2H-tungsten disulfide in P6_3/mmc, Cl-on-S substitution adjacent to a Mo-on-W substitution, 2H polytype, at the measured lattice, charge +1, atom: S with 2 W at 2.39 Å and 1 Mo at 2.40 Å, 2.4 Å from the defect by r²SCAN -> S Bader charge q (ground state) -0.65 e, S Bader charge variation ΔQ with respect to the perfect lattice 0.03 e